When a neutral I-on-Br antisite in Au2BrI [Cmme] (32-atom cell, from the pure elements) is calculated with optPBE-vdW (remark: doubtful: it includes the strain energy of another functional's geometry), the formation energy is 0.10 eV.

When the (010) surface of Mg4La2IrRh [Amm2] (10.4 Å film) is calculated with HSE12s, the DOS within ~0.2 eV of E$_F$ is 0.525 states/eV per atom.